| compound | space group | method | calculated lowest direct band-gap energy E_dir [eV] |
|---|---|---|---|
| B1 N2 Sc1 | #12 | PBE | 0.184 |
| Al3V3N8 | Pm | HSE06 | 1.627 |